Simulation summary

compound & space group & system & method & average displacement of first-nearest-neighbor atoms away from the defect site [Å] & largest displacement magnitude among host-lattice atoms [Å] \\
\hline
Ce1 Ge2 Mn2 & I4/mmm, no. 139 & neutral germanium monovacancy ($\mathrm{V_{Ge}}$), supercell size: 25 atoms & GGA-PBEsol & -0.076 & 0.085 \\
GeSiO$_{4}$ & C222$_{1}$, No. 20 & neutral Si antisite on the Ge site, periodic cell with 24 atoms & GGA-PBEsol & -0.126 & 0.146 \\
AgCu$_{2}$Al$_{3}$ & P2/m, No. 10 & neutral missing Al atom (next to 4 Ag, 6 Al and 2 Cu), periodic cell with 36 atoms & GGA-PBEsol & -0.033 & 0.067 \\
InGaAs$_{2}$ & P-4m2, No. 115 & neutral missing In atom (site 1 of 2), periodic cell with 24 atoms & GGA-PBEsol & -0.486 & 0.486 \\
HfTa$_{2}$C$_{3}$ & P-3m1, No. 164 & neutral missing Hf atom, periodic cell with 24 atoms & GGA-PBE & 0.055 & 0.086 \\
LaB$_{5}$C & P4mm, No. 99 & neutral missing La atom, periodic cell with 56 atoms & GGA-PBE & -0.015 & 0.022 \\
Al4Zr2C5 & R-3m & neutral Al vacancy (site 1 of 2), 44-atom cell & GGA-PBEsol & 0.315 & 0.478 \\
Ga$_{3}$Al$_{2}$As$_{5}$ & R3m, No. 160 & neutral missing As atom (site 3 of 5), periodic cell with 40 atoms & GGA-PBE & -0.171 & 0.499 \\
rock-salt rubidium hydride & - & neutral missing H atom, periodic cell with 32 atoms & GGA-PBEsol & 0.108 & 0.108 \\
LuScSi$_{2}$O$_{7}$ & C2, No. 5 & neutral missing O atom (site 4 of 4), periodic cell with 33 atoms & GGA-PBEsol & -0.211 & 0.214 \\
Ti$_{5}$CN$_{4}$ & R-3m, No. 166 & neutral N antisite on the C site, periodic cell with 40 atoms & GGA-PBEsol & 0.003 & 0.018 \\
ZnSnS$_{3}$ & R3c, No. 161 & neutral Zn antisite on the Sn site, periodic cell with 30 atoms & GGA-PBE & -0.051 & 0.188 \\